| Compound | Symmetry | Case | Method | Remark | Result |
|---|---|---|---|---|---|
| reaction IrF2* + H* → IrF* + HF* on Si-terminated IrSi(011) (axes b < a < c) precovered with 10.2 F per nm² | - | supercell area of 1.57 nm² | harmonic transition-state theory on rev-vdW-DF2 | this method missed its lab check on clean surfaces' barriers; the surface itself rearranges; the layer rearranges into a lower form than its reference; an adsorbed state may be short-lived; the layer has a lower arrangement that the search missed; the search may have missed a lower arrangement of the layer; may include a further rebuilding of the surface | log10 of the forward rate constant in s⁻¹ (200 °C, per site at unit coverages) 5.6; log10 of the forward rate constant in s⁻¹ (300 °C, per site at unit coverages) 7.2; log10 of the forward rate constant in s⁻¹ (400 °C, per site at unit coverages) 8.4 |
| cubic tantalum mononitride (TaN) | Fm-3m | freestanding NW (wire axis ∥ [110], D = 0.59 nm), modeled as a periodic Ta4N4 cell of 8 atoms | r²SCAN | this method missed its lab check on elements' work functions; magnetic here, unlike the bulk, perhaps spuriously | work function 3.92 eV |
| monoclinic hafnium dioxide | - | La_Hf–Zr_Hf pair, charge +2, spin 3/2, about C1 symmetry, nucleus: O with 3 Hf at 2.13 to 2.28 Å and 1 O at 2.37 Å, with the most spin | r2SCAN on HSE06 geometries | in a test radical the isotropic part was over 25% off the all-electron value | isotropic ¹⁷O hyperfine coupling a -27.2 MHz; axial ¹⁷O hyperfine coupling b (A∥ = a + 2b) -34.2 MHz |
| amorphous In-Ga-Zn-O (In:Ga:Zn = 1:1:2) | - | O atom (bonded to 1 In, 1 Ga and 2 Zn; 3.16 Å from the defect) at an O vacancy holding one H (charge +1; as H on metal; the missing O was bonded to 2 In and 2 Zn; nearest metals Zn at 1.7 Å, In at 2.2 Å, In at 2.5 Å, Zn at 2.7 Å and Ga at 3.2 Å) | LAK on r2SCAN geometries | such values missed their lab check; a learned potential made the glass | quadrupole coupling C_Q of ¹⁷O 3.71 MHz |
| a-InGaZnO4 model prepared by cooling at 3 K/ps | - | O atom (bonded to 2 In and 2 Ga; to 2 In and 1 Ga without the defect; 3.20 Å from the defect) at an O vacancy (charge 0; the missing O was bonded to 2 In and 2 Zn; nearest metals In at 1.9 Å, In at 1.9 Å, Zn at 2.2 Å, Zn at 2.3 Å and Ga at 3.4 Å) | HSE06 on r2SCAN geometries | such values missed their lab check; a learned potential made the glass; the sign means little, as η is near 1 | quadrupole coupling C_Q of ¹⁷O 3.12 MHz |
| cubic nickel monoaluminide (NiAl) | Pm-3m | Re_Al | PBEsol on r2SCAN geometries | not checked against measurements | solution energy (against bulk Re and bulk Al) 2.66 eV |
| In diffusion along the (10-12)[1-210] symmetric tilt grain boundary in hcp Ru | - | - | GGA-PBEsol | the same calculation in r2SCAN missed its lab check | migration barrier of the pair of substitutional In and a vacancy on Ru sites (along [1-210]) 2.81 eV; migration barrier of the pair of substitutional In and a vacancy on Ru sites (along [10-1-1]) 3.46 eV |
| adsorbate-free Mo(110) | - | gain peak (mostly the symmetric C-H stretch of CH3 bonded to N) in the infrared difference spectrum (after less before, reacting groups only, field normal to the surface, 20 cm-1 line width) of the step NMe2* → MeN=CH2* + H* (earlier: NMe2 is adsorbed alone), 1.1 nm² surface cell | r2SCAN+rVV10 | such values missed their lab check in r2SCAN+rVV10; the product may have lower forms | harmonic wavenumber 2960 cm-1 |
| amorphous In-Ga-Zn oxide (In:Ga:Zn = 2:1:3) | - | O atom (bonded to 1 Ga and 3 Zn at 1.86 to 2.08 Å), defect-free, quenched sample 5 | HSE06 on r2SCAN geometries | such values missed their lab check; a learned potential made the glass | quadrupole coupling C_Q of ¹⁷O -2.56 MHz |
| cubic zirconium mononitride (ZrN) | Fm-3m | interstitial S diffusion, lowest-energy state has S occupying a N site with that N displaced, partial pressures of H2S and H2 both 1 bar, assuming dilute solution and no compound | r2SCAN + harmonic transition-state theory | not checked against measurements; the lowest interstitial has a host atom off its site, which may take a high barrier to reach; in the undisturbed crystal it would dissolve less, bind to vacancies much more strongly and perhaps move faster; the small cell strains the interstitial, raising its energy; the small cell strains the saddle, raising its energy; a lower path may have been missed | log10 of the permeability in atoms/(m s) (100 °C) -97.0; log10 of the permeability in atoms/(m s) (400 °C) -45.0; log10 of the permeability in atoms/(m s) (800 °C) -20.8 |
| gaseous Zn4(C7H14NO2)4(Me)4 (C7H14NO2 has SMILES CC(C)N(C(=O)[O-])C(C)C) | - | from the P41 crystal, 4 f.u. per primitive cell | rev-vdW-DF2 | - | dipole moment 0.14 D; mean Zn-O bond length 2.065 Å; mean Zn-C bond length 1.958 Å |
| hexagonal lanthanum(III) oxide | P-3m1 | N_O–Sr_La pair, charge +3, spin 1/2, on the O site with 4 La at a mean 2.39 Å, about C1 symmetry, nucleus: N with 2 O at 1.35 Å, 1 Sr at 2.66 Å and 3 La at 2.68 to 3.29 Å, part of the defect and with the most spin | DD-PBE0 on HSE06 geometries | - | isotropic ¹⁴N hyperfine coupling a 34.4 MHz; axial ¹⁴N hyperfine coupling b (A∥ = a + 2b) 35.1 MHz; quadrupole coupling eQVzz/h of ¹⁴N 4.80 MHz; net spin on the atom (in its Voronoi cell) 0.579 electrons |
| amorphous SiO2 with OSiMe3 and OH coverages of 2.1 and 2.1 nm⁻² respectively | - | one impact of a neutral 50 eV Ar atom, perpendicular incidence, path 1.65 Å from H lying 1.5 Å above the top and 0.92 Å from O lying 1.2 Å below the top, slab temperature 0 K, at the time of largest force on the projectile | r²SCAN | not checked against measurements; one trajectory, not a mean; a learned potential made the glass | potential energy (relative to the slab at rest and the projectile far away) 11.69 eV |
| bare Cu(111) | - | surface Cu atom (bonded to 9 Cu, and to Cl of the adsorbate; 0.1 Å above the adsorbate-free surface's top heavy atom; one of 3 alike) beside the adsorbed product of the step AlCl3 → AlCl2* + Cl*, coverage 1.14 per nm² | RPBE ΔSCF on r2SCAN+rVV10 geometries | its lab check passed, but had no case like this; the product may have lower forms | core-level Cu 2p3/2 binding energy (from the Fermi level, calibrated to one measured line) 932.55 eV; core-level Cu 2p3/2 binding-energy shift (relative to the substrate's own line) -0.26 eV |
| hydroxylated wurtzite ZnO(0001), with 5.6 bridging OH per nm² | - | surface O atom (bonded to H and Zn, and to Al of the adsorbate; donating an H bond to O; 0.5 Å above the adsorbate-free surface's top heavy atom) beside the adsorbed product of the step O-H* + AlMe2(OiPr) → O-AlMe(OiPr)* + CH4, coverage 0.92 per nm² | PBEsol ΔSCF on r2SCAN+rVV10 geometries | its lab check passed, but had no case like this; the slab has an unscreened polarization field; the slab's own field lowers the top's lines by roughly 0.2 eV against the substrate's; the product may have lower forms | core-level O 1s binding energy (from the vacuum level of the adsorbate-free surface, calibrated to one measured line) 534.46 eV; core-level O 1s binding-energy shift (relative to the substrate's own line) 0.94 eV |
| cubic zirconium monocarbide (ZrC) | Fm-3m | interstitial Zn diffusion | r²SCAN | - | Bader charge of Zn (at the transition state) 0.31 e; magnetic moment of Zn (at the transition state) 0 μB; relaxation volume (at the transition state) 19.5 Å³; shortest Zn-C distance (at the transition state) 1.86 Å; shortest Zn-Zr distance (at the transition state) 2.23 Å |